DFT results

DFT-r2SCAN predicts that monoclinic NaBa2CoN3 (sodium barium cobalt nitride) (P21/m, no. 11) has a ρ_calc of 4.28 g/cc, an energy above the convex hull of competing phases of 93 meV per atom and a cohesion energy of 3.90 eV atom⁻¹.

r2SCAN+U gives orthorhombic Sr7PbCu24O32 (strontium lead copper oxide) (Pmmm, no. 47) a ρ_calc of 5.56 g/cc and an energy above the convex hull of competing phases of 33 meV per atom.